With PBEsol+SOC, we obtain for Al2InAs2Sb [#6] (remark: doubtful: the gap is so narrow that the bands may be crossed or inverted) a computed smallest direct gap of 0.106 eV.